## gaseous SeCl(OiPr), name: chloro(isopropoxo)selenium
binary-encounter-Bethe (BEB) theory on Hartree-Fock orbitals with an ωB97M-V threshold results
remark: this method missed its lab check
peak total electron-impact ionization cross section: 15.9 Å²

## the aqueous cleavage of the Ge-N bond of GeF3-NH2 (a cluster model of the oxidised surface of a nitride of Ge) by HF, 3 further explicit waters, etchant at 1 mol/L, associative path
ωB97M-V/C-PCM//B3LYP-D4 results
remark: this method missed its lab check; no saddle was found, so a constrained structure stands in for it
Gibbs energy of the first transition state relative to the separated reactants (Ge-F forms and 2 H transfers, 25 °C): 30.8 kJ/mol